Calculated properties

| compound | system | functional | lowest optical phonon wavenumber at Γ [cm-1] |
|---|---|---|---|
| solid Pt(C8H8F6NO2)2 (C8H8F6NO2 has SMILES COCCN=C(C=C([O-])C(F)(F)F)C(F)(F)F) | P-1 molecular crystal, 2 f.u. per primitive unit cell, hypothetical packing using the Pd analogue as template, disorder reduced to one ordered configuration | rev-vdW-DF2 | 17 |